Simulation summary

* Au7Pt in Fm-3m: r2SCAN meta-GGA atomic volume 17.2 A^3/atom
* SrLa2TiO6 in R-3: DFT (PBEsol) atomic volume 14.4 A^3/atom